Computed values

amorphous In-Ga-Zn oxide (In:Ga:Zn = 5:1:3), In atom (bonded to 5 O at 2.02 to 2.20 Å), defect-free, quenched sample 3
functional: LAK on r2SCAN geometries
remark: such values missed their lab check, which had only other elements; a learned potential made the glass
quadrupole coupling C_Q of ¹¹⁵In: -171 MHz

single Sb adatom on a free-standing pristine 1T-ZrS$_{2}$ monolayer
functional: rev-vdW-DF2 on r2SCAN+rVV10 geometries
remark: not checked against measurements
barrier to pass through the sheet from where it lands: 2.75 eV

one F atom in Mo(110) (substitutional site, top surface layer), F does not stay on-site when relaxed
functional: RPBE on rescaled rev-vdW-DF2 geometries
remark: the same calculation in rev-vdW-DF2 missed its lab check on pure metals; metastable, as the impurity lies lower away from the site
substitution energy (F taken from gaseous HF minus ½ H2, Mo returned to solid Mo): 0.04 eV
segregation energy (from the like site 4.4 Å deep, negative if this site is favored): -4.00 eV

bixbyite indium oxide, Ca atom occupying an In lattice site, charge 0, spin 1/2, on the In site with 6 O at a mean 2.18 Å, about C1 symmetry, nucleus: In with 5 O at 2.08 to 2.21 Å, 2.53 Å from the atom with the most spin
functional: DD-PBE0 on HSE06 geometries
remark: a lower, rearranged state exists
quadrupole coupling eQVzz/h of ¹¹⁵In: 113 MHz
net spin on the atom (in its Voronoi cell): -0.007 electrons

4H-silicon carbide, Ni atom occupying a Si lattice site, 4H polytype, charge -1, spin 3/2, on the hexagonal site of Si, about C3v symmetry, nucleus: C with 4 Si at 1.87 to 1.90 Å, 4.76 Å from the atom with the most spin, mean of 6 alike
functional: r2SCAN on HSE06 geometries
remark: in a test radical the isotropic part was over 25% off the all-electron value
isotropic ¹³C hyperfine coupling a: 3.93 MHz
axial ¹³C hyperfine coupling b (A∥ = a + 2b): 0.98 MHz

transition state in the aqueous cleavage of the Ge-H bond of GeH(GeH3)2-H (a cluster model of germanium) by water, 4 further explicit waters, in pure water, direct path with no adduct; at this point: Ge-O forms, Ge-H breaks and 5 H transfers
functional: ωB97M-V/SMD//B3LYP-D4
Ge-H Wiberg bond order (bond to the leaving group): 0.52
intrinsic atomic orbital charge on the central Ge: 0.36 e
intrinsic atomic orbital charge on the leaving H: -0.28 e
Ge-O Wiberg bond order (forming bond): 0.36

reaction Ti(N(CH3)2)2(Cp)* → Ti(N(CH3)2)2* + (Cp)* on Si-terminated C54-TiSi2(111)
functional: r2SCAN+rVV10//rev-vdW-DF2
remark: this method puts whole depositions too far uphill; the surface itself rearranges
reaction energy (each species adsorbed separately): 0.54 eV

zinc-blende GaAs (F-43m), O on As's site next to interstitial H, charge +2, atom: Ga with 1 O at 2.05 Å and 3 As at 2.42 to 2.50 Å, 2.1 Å from the defect
functional: r2SCAN meta-GGA
Bader charge of Ga (ground state): 0.87 e
change in the Bader charge of Ga (from the perfect crystal): 0.20 e

amorphous phase of Si$_{2}$N$_{2}$O, reaction Si-O + H2O → Si-OH + H-O of one molecule with one Si-O bond, a single typical 1.64 Å bond between the attacked Si (bound to 1 O, 3 N) and the leaving O (bound to 2 Si, bond angle 128°)
functional: r2SCAN+rVV10
remark: barely checked against measurements; a learned potential made the glass; probably about 0.2 eV too low, to judge by coupled cluster on molecules; the attacked bond doesn't fully break
transition-state energy (relative to the free gas and the empty glass): 2.34 eV
activation barrier (from the molecule's lowest state beside the bond): 2.55 eV

corundum (alumina), defect pair of a Ge atom occupying an Al lattice site and the Al vacancy, charge +1, spin 3/2, about C3 symmetry, nucleus: Al with 6 O at 1.79 to 2.04 Å, 1.94 Å from the atom with the most spin, mean of 3 alike
functional: DD-PBE0 on HSE06 geometries
remark: a state with opposed spins is lower; the ground state is unsure; the isotropic part lacks core polarization
isotropic ²⁷Al hyperfine coupling a: -5.61 MHz
axial ²⁷Al hyperfine coupling b (A∥ = a + 2b): 0.49 MHz

displacement of 2 H$_{2}$O from [Co(H$_{2}$O)$_{6}$]²⁺(aq) by C$_{2}$H$_{3}$O$_{3}$⁻(aq) to form [Co(C$_{2}$H$_{3}$O$_{3}$)(H$_{2}$O)$_{4}$]⁺(aq), ligand, in any protonation state: glycolate
functional: ωB97M-V/C-PCM//B3LYP-D4 with no outer waters
remark: the same calculation in ωB97M-V/SMD missed its lab check
log10 of the binding constant at 25 °C: 8.8

gallium nitride (P6$_{3}$mc, #186), Mg interstitial at the c-type screw TD, Burgers vector b = [0001], ξ ∥ [0001], most stable core structure found, defect spacing of 10.4 Å along the dislocation line
functional: r2SCAN meta-GGA
distance from Mg to its nearest atom (in the bulk, charge +2): 2.04 Å
Löwdin charge of Mg (in the bulk, charge +2): 1.74 e